Calculated properties

rhombohedral TaNb2CrN4 (R3m) / DFT (PBEsol) / net magnetic moment: 0.06 μB/atom
tetragonal Pu2Pt2Pb (P4/mbm) / DFT (PBEsol) / net magnetic moment: 2.05 μB/atom
MgLa2MoO6 (R-3) / MS-B86bl / net magnetic moment: 0.20 μB/atom
cubic DyCuPb (F-43m) / hybrid DFT (HSE06) / net magnetic moment: 1.67 μB/atom